First-principles data

Task: estimate the r2SCAN with HSE06 band edges result for interstitial Ta in Al7BN8 (space group Cm) (an ordered alloy, in the growth that favours it most, with chemical potentials relative to the elements of -0.86 eV for Ta) (remark: a lower state may be missing; the host itself is unstable; the chemical potentials are unsure; not checked against measurements).
Answer: formation energy with Fermi level at valence band top (charge +1) 2.34 eV, formation energy with Fermi level at valence band top (charge 0) 5.21 eV, formation energy with Fermi level at valence band top (charge -1) 8.35 eV and formation energy with Fermi level at valence band top (charge -2) 13.42 eV

Task: estimate the RPBE//rev-vdW-DF2 result for Pt(CH2)(CH3)(CO)2(a) → Pt(CH3)(CO)2(a) + CH2(a) on the platinum (111) surface (remark: a bond is so stretched that an adsorbate may be little more than its pieces; a ligand is bound by another atom than usual; the barrier may be far too high, as the path may not begin at the reactant's lowest pose).
Answer: activation barrier from the adsorbed reactant 0.72 eV

Q: What does DFT (r2SCAN) give for an O atom (bonded to 1 In, 2 Ga and 1 Zn; to 1 In and 3 Ga without the defect; 2.70 Å from the defect) at interstitial H (charge -1; as a hydroxyl; nearest metals In at 2.6 Å, Ga at 2.8 Å, In at 2.9 Å, Ga at 3.0 Å and In at 3.1 Å) in a-In–Ga–Zn–O with cation ratio In:Ga:Zn = 2:3:1 (remark: not checked against measurements; a learned potential made the glass; metals trap two of the electrons, and in HSE06 such forms are almost never as stable as charge +1; includes a lasting rearrangement of the glass; without the cell's charged background, about 0.2 eV higher per unit of positive charge; with the core hole its sign may differ)?
A: The initial-state O 1s binding-energy shift (relative to its element's mean in the defect-free film) is 0.33 eV and the initial-state O 1s binding-energy shift (relative to the same atom without the defect) is -0.47 eV.

Task: estimate the ωB97M-V//ωB97X-D3(BJ) result for gaseous Sn(MeCp)2 (name: bis(methylcyclopentadienyl)tin) (remark: not checked against measurements).
Answer: vertical ionization energy 7.68 eV, adiabatic ionization energy (the cation is rearranged) 6.92 eV, adiabatic electron affinity (the anion is rearranged) 0.31 eV and anion vertical detachment energy (the anion is rearranged) 1.51 eV